Computed values

Compound, Case, Method, Remark, "log₁₀ of the reaction probability per gas-surface collision at 300 °C, without blocking by the layer"
reaction Ru(CH2CHCHCH2)(PhEt)* → Ru(PhEt)* + CH2CHCHCH2* on Ru(10-15) precovered with 11.8 H per nm², "1.69 nm² cell, PhEt: ethylbenzene", harmonic transition-state theory on optB88-vdW//rev-vdW-DF2, "the same calculation in rev-vdW-DF2 missed its lab check on clean surfaces' barriers; may be too fast, as any rise to the separated fragments isn't counted", 0.0